With r2SCAN meta-GGA, we obtain for an O atom (bonded to 1 In, 1 Ga and 1 Zn; 2.28 Å from the defect) at interstitial H (charge -1; as a hydroxyl; nearest metals Zn at 2.6 Å, Ga at 2.6 Å, In at 2.8 Å, Ga at 2.9 Å and Zn at 3.3 Å) in amorphous multicomponent oxide with In, Ga and Zn cations in a mole ratio of 3:2:1 (remark: such values missed their lab check; a learned potential made the glass; metals trap two of the electrons, and in HSE06 such forms are almost never as stable as charge +1; includes a lasting rearrangement of the glass) a ¹⁷O quadrupolar coupling constant C_Q of -3.35 MHz and a quadrupole asymmetry parameter η of 0.85.
With r2SCAN meta-GGA, we obtain for an O atom (bonded to 3 In; 3.41 Å from the defect) at interstitial H (charge -1; as a hydroxyl; nearest metals Ga at 2.4 Å, In at 2.6 Å, In at 2.7 Å, In at 2.8 Å and In at 3.2 Å) in amorphous multicomponent oxide with In, Ga and Zn cations in a mole ratio of 4:1:1 (remark: such values missed their lab check; a learned potential made the glass; metals trap two of the electrons, and in HSE06 such forms are almost never as stable as charge +1; includes a lasting rearrangement of the glass) a ¹⁷O quadrupolar coupling constant C_Q of 4.16 MHz and a quadrupole asymmetry parameter η of 0.58.
With HISS, we obtain for interstitial H near the interface of Si3N4 on Si(001) (1.5 Å into the amorphous Si3N4 from interface 1, bonded to 1 N at charge +1, bonded to 1 Si at charge -1, Fermi level at the VBM of Si, against H2 molecules) (remark: one site in one model; not checked against measurements) a defect formation energy in charge state +1 of -0.59 eV and a defect formation energy in charge state -1 of 1.96 eV.
Calculations on the point defect Ag_Al in monoclinic ordered In0.125Al0.875N in Cm, No. 8 (ordered alloy, Wyckoff position 2a, coordinated by 4 N at an average distance of 1.91 Å) with r2SCAN with HSE06 band edges + a polaron self-interaction correction (remark: less sure for a partly filled d or f shell; the host's gap may be too narrow) yield an ε(1−/2−) − E_v of 2.64 eV and an E_c − ε(1−/2−) of 1.89 eV.
Calculations on the rutile phase of TiO2 (P1 structure, (101) film constrained to the MoO2 lattice, directions refer to the ideal rutile unit cell) with PBEsol on r2SCAN+rVV10 geometries (remark: this method missed its lab check) yield an ε_∞,aa of 6.28, an ε_∞ along b of 6.55 and a high-frequency relative permittivity parallel to the c axis of 8.38.
With HSE06 hybrid DFT, we obtain for the N_O–N_O pair in β-Ga2O3 in C2/m, No. 12 (global-minimum configuration found for each charge state) (remark: the pair may not be bound; not checked against measurements) a lowest principal value of the elastic dipole tensor for q = -2, E_F = E_VBM (positive = expansive) of 7.9 eV, an intermediate principal value of the force dipole tensor (elastic dipole, positive for dilation of the crystal) in the -2 charge state, E_F at the valence band top of 8.1 eV and a P_1 in the -2 charge state for E_F = E_v (elastic dipole principal values ordered P_1 ≥ P_2 ≥ P_3, positive for dilatation of the crystal) of 10.3 eV.
With optB88-vdW//r2SCAN+rVV10, we obtain for the reaction MoCp2H2 → C10H11Mo* + H* (by C-H scission; MoCp2H2 = bis(cyclopentadienyl)dihydridomolybdenum) on bare Pt(111) (1.07 nm² cell) (remark: r2SCAN+rVV10 missed its lab check on barriers; its electronic state is in doubt; the adsorbed molecule has a nearly broken bond) a ΔE‡ (from the adsorbed state) of 0.66 eV.
With ωB97M-V/SMD//B3LYP-D4 with no outer waters, we obtain for [InBr(H2O)5]²⁺(aq) (singlet with an octahedral ligand arrangement) an In partial atomic charge (IAO) of 1.52 e, a net charge on the Br ligand from IAO population analysis of -0.44 e, a mean IAO fragment charge per aquo ligand of 0.19 e and a charge of the most positive hydrogen atom in the intrinsic atomic orbital basis of 0.446 e.
Calculations on the band of the bend of SiH bonded to three Si (mixed with the bend of SiH bonded to Ge and two Si; one mode per cell) at the reacting site before the step SiH2Cl2(g) → SiHCl2* + H* (at two bonded surface atoms (bare Ge and bare Ge)) on otherwise H-covered Si(110) (1.3 nm² cell) with GGA-PBEsol (remark: not checked against measurements; rough, from few k-points) yield an in-plane infrared intensity I_x + I_y per cell of 210 km/mol.
With binary-encounter-Bethe (BEB) theory on Hartree-Fock orbitals with an ωB97M-V threshold, we obtain for gaseous CF3OCHF2 (name: difluoromethyl trifluoromethyl ether) (remark: not checked against measurements) a total electron ionization cross section at 200 eV of 8.18 Å², a total electron ionization cross section at 500 eV of 5.55 Å² and a total electron ionization cross section at 1000 eV of 3.58 Å².
With vdW-DF2, we obtain for O/β-Mo2N(001) (bare surface) (areal density of adsorbates: 0.69 nm⁻²) (remark: the surface is metastable, as it has a lower form) a minimum O-Mo distance between adsorbate O and surface Mo of 2.03 Å.
With r2SCAN meta-GGA, we obtain for the N dopant at the O site of amorphous In-Ga-O with cation ratio In:Ga = 3:1 (O site, d(In–O) = 2.14, 2.19, 2.28 Å in the defect-free cell, E_F = E_CBM, chemical potentials from ½N2 and ½O2) (remark: a learned potential made the glass; not checked against measurements, and a related check on crystals missed; one site in one model) a formation energy in charge state +1 of 4.86 eV and a formation energy in charge state -1 of 4.41 eV.
Calculations on (Nb, N) co-substituted perovskite SrHfO3 (1 Nb on Hf sites and 1 N on O sites per 8 formula units) (most favorable arrangement found, cell and ions relaxed, space group P1, referred to pseudo-cubic axes a ≤ b ≤ c) with GGA-PBEsol (remark: the same calculation in PBEsol on the r2SCAN+rVV10 structure missed its lab check) yield an ε_∞,aa of 4.61, an ε_∞ along b of 4.63 and a high-frequency relative permittivity parallel to the c axis of 4.78.
With GGA-PBEsol, we obtain for perovskite-phase LaLuO3 (Pnma phase, no external stress, a ≤ b ≤ c in pseudocubic notation) a lattice parameter a of 4.137 Å, a lattice parameter b of 4.137 Å, a c lattice parameter of 4.141 Å and a cell volume divided by the number of formula units of 70.85 Å^3.
With r2SCAN+rVV10, we obtain for the etch step *AuF2 + *F → AuF3(g) (the Au is an adatom, and takes F from the terrace) on Au(111) with 3.4 F per nm² on its terrace (1.16 nm² cell) (remark: not checked against measurements; a higher saddle may lie on the way) a ΔE‡ of 0.84 eV, a reverse barrier from the adsorbed products of 0.20 eV and an overall barrier height with desorption, max(E_j − E_i) for state j after state i of 3.47 eV.
With r2SCAN meta-GGA, we obtain for AlN (wurtzite), B content 25% of all cation sites, B in alternate (0001) layers only (no external stress, supercell composition Al36B12N48, one polar domain) (remark: not checked against measurements) an elastic stiffness constant C11 of 395 GPa, an elastic stiffness constant C12 of 133 GPa, an elastic stiffness constant C13 of 119 GPa, an elastic stiffness constant C33 of 429 GPa and an elastic stiffness constant C44 of 131 GPa.
With transition-state theory with Eckart tunneling on PW6B95-D3(BJ)//ωB97X-D3(BJ), we obtain for the metathesis reaction ReF6 + Al(CH3)3 → Re(CH3)F5 + Al(CH3)2F in the gas phase (remark: not checked against measurements; strong spin-orbit coupling is left out) a log10 of the high-pressure-limit rate constant (cm³ molecule⁻¹ s⁻¹) at 100 °C of -17.0, a log10 of the high-pressure-limit rate constant (cm³ molecule⁻¹ s⁻¹) at 200 °C of -16.6, a log10 of the high-pressure-limit rate constant (cm³ molecule⁻¹ s⁻¹) at 300 °C of -16.2 and a log10 of the high-pressure-limit rate constant (cm³ molecule⁻¹ s⁻¹) at 400 °C of -16.0.
With r2SCAN+rVV10//rev-vdW-DF2, we obtain for the surface reaction SiCl3F_ads → SiCl3_ads + F_ads on tetragonal MoSi2(110) terminated by both Mo and Si atoms (remark: the same calculation in rev-vdW-DF2 missed its lab check; only an estimate, as no saddle converged) an activation energy from the adsorbed reactant of 1.04 eV and an E_TS relative to the gas-phase reactant of -0.59 eV.
With optB88-vdW//rev-vdW-DF2, we obtain for the decomposition of surface-bound SiH2N(CH3)2 to surface-bound SiHN(CH3)2 and hydrogen adatom on Mo(321) (remark: not checked against measurements) an energy change of the surface reaction, each species adsorbed on its own of -0.52 eV.
With r2SCAN meta-GGA, we obtain for O vacancy in amorphous In–Ga–Zn–O with a cation ratio In:Ga:Zn of 10:1:1 (independent structural model 6 with 177 atoms) (remark: a learned potential made the glass; not checked against measurements; corrected for the glass's own relaxation) a percolation barrier for migration, referenced to the deepest site, charge +2 of 1.03 eV.
Calculations on the aqueous-phase peracetic acid oxidation of the Ge-Si bond in a GeH3-SiH3 cluster representing SiGe (one-step oxidation pathway at c_etchant = 1 M, model with 3 additional explicit H₂O) with ωB97M-V/SMD//B3LYP-D4 (remark: this method missed its lab check; ωB97M-V's barriers for Ge and SiGe are far above those from measured etch rates) yield an activation free energy at 25 °C (largest rise from the reactants or any earlier minimum) of 113.8 kJ mol⁻¹, a log10 of the reaction rate per bond in 1/s from the Eyring equation at 25 °C with 1 M etchant of -7.1 and a log10 of the dilute-limit bimolecular TST rate constant per bond in M⁻¹ s⁻¹ at 25 °C of -7.1.
Calculations on the gas-phase dissociative ionization e⁻ + nPrNH2 → NH2CH2CH2⁺ (rearranged) + CH3 + 2 e⁻ (parent molecule: propylamine) with PBE0-D3(BJ)//ωB97X-D3(BJ) yield a 0 K thermochemical threshold energy of 8.97 eV.
With HISS, we obtain for the point defect Li_i in baddeleyite-type HfO2 (μ_tot(q = +1) = 0 μB, μ_tot(q = 0) = 1 μB) (remark: one charge is never the lowest (negative U); such values missed their lab check) a vertical photoionization energy for electron emission from charge state 0 of 1.49 eV.
With r2SCAN meta-GGA, we obtain for polar orthorhombic ZrO2 (space group 29) with cation-site Zn at 9.38% and compensating O vacancies on 4.69% of the O sublattice (zero external stress, one Zr29Zn3O61 SQS supercell, one domain, index 1 for the long axis and 3 for the polar axis, pointing along P relative to fluorite) (remark: not checked against measurements) an elastic stiffness constant C11 of 314 GPa, an elastic stiffness constant C22 of 337 GPa, an elastic stiffness constant C33 of 348 GPa, an elastic stiffness constant C23 of 133 GPa, an elastic stiffness constant C13 of 113 GPa and an elastic stiffness constant C12 of 128 GPa.
Calculations on the polar o-phase of HfO2 (Pca2_1) with Si substituting 6.25% of the cations and 3.12% of the O sites left vacant without charge compensation (zero external stress, one Hf30Si2O62 SQS supercell, one domain, index 1 for the long axis and 3 for the polar axis, pointing along P relative to fluorite) with r2SCAN meta-GGA (remark: not checked against measurements) yield a piezoelectric coefficient d33 of -3.1 pm/V, a piezoelectric coefficient d31 of -3.4 pm/V, a piezoelectric coefficient d32 of -0.1 pm/V, a piezoelectric coefficient d15 of -4.1 pm/V, a piezoelectric coefficient d24 of 10.6 pm/V and a d33,f piezo coefficient of a clamped thin film (c-axis direction) of -4.02 pm/V.
Calculations on trivalent Si center back-bonded to two Si atoms and one O atom near the Si(001)/Al2O3 interface (0.6 Å into the Si from interface 2, the lower (001) face of Si against Al2O3, total charge 0, reaction: Si• + H2O → Si-OH + H) with r2SCAN meta-GGA (remark: one path at one site in one model; a route with other bond changes is lower; the released atom ends up bonded, not free; not checked against measurements) yield a barrier for the forward reaction of 1.58 eV.
With r2SCAN+rVV10, we obtain for the point defect Ca_W in 2H-WS2 in P6_3/mmc, No. 194 (remark: this charge state isn't settled) a net atomic charge of Ca from Bader analysis, defect charge state -2 of 1.28 e.
Calculations on Ge–O bond breaking by NH3(aq) in the oxide of SiGe modeled as a Ge(OH)3-OSiH3 cluster (with 3 extra explicit water molecules and 1 M etchant, via an associative route) with B3LYP-D4/C-PCM (remark: this method missed its lab check) yield a G(top) − G(bottom) at 25 °C for the two points that set the ωB97M-V barrier of 65.0 kJ mol⁻¹.
Calculations on the 30° Shockley partial in CdTe in F-43m (Burgers vector 1/6⟨112⟩, line along ⟨110⟩, glide plane (111), lowest core structure found, dipole array with cores 22 Å apart) with r2SCAN meta-GGA (remark: not checked against measurements) yield an E_core (r_c = b, mean of Cd and Te cores) of 0.098 eV/Å, a total energy per unit length of dislocation line, E_core + E_el + E_SF, Cd/Te core average of 0.202 eV/Å, a pre-logarithmic factor of the dislocation elastic energy of 0.054 eV/Å and an average excess volume per unit length of the Cd-core and Te-core dislocations of 1.3 Å³/Å.
Calculations on the removal of one surface atom as AlF3(g) on F adsorbed on clean NiAl(110), coverage 4.3 nm⁻² (0.92 nm² supercell) with rev-vdW-DF2//r2SCAN+rVV10 (remark: not checked against measurements; a rebuilt layer, which a real surface needn't reach; an upper bound) yield a lowest removal energy found among the sites, with any ligands supplied by the surface of 2.39 eV.
Calculations on the gas-phase dissociative electron attachment e⁻ + AlMe3(NHMe2) → AlMe2(NHMe2) + CH3⁻ with B2GP-PLYP-D3(BJ)//ωB97X-D3(BJ) (remark: not checked against measurements) yield a 0 K thermochemical threshold energy of 3.67 eV.
With HSE06 hybrid DFT, we obtain for a peroxide O-O bond arising from self-trapping of holes (net charge +2) in amorphous In-Ga-Zn-O with [In]:[Ga]:[Zn] = 5:1:6 (within a few angstroms of a valence-band-edge oxygen atom, originally with zinc neighbors at 1.87, 1.87 and 1.93 Å, Fermi energy at the conduction band edge, with respect to the perfect film) (remark: a learned potential made the glass; not checked against measurements, and a related check on crystals missed; one site in one model) a formation energy in charge state +2 of 2.85 eV.